DFT results

CdZn<sub>4</sub>S<sub>3</sub>Te<sub>2</sub> (R3m) / DFT-PBE (remark: without LO-TO splitting) / top zone-centre optical mode: 315 cm-1
BiSb<sub>3</sub>Se<sub>2</sub>Te<sub>4</sub> (Cm) / MACE-MPA-0+D3(BJ) (machine-learned potential) (remark: without LO-TO splitting) / top zone-centre optical mode: 179 cm-1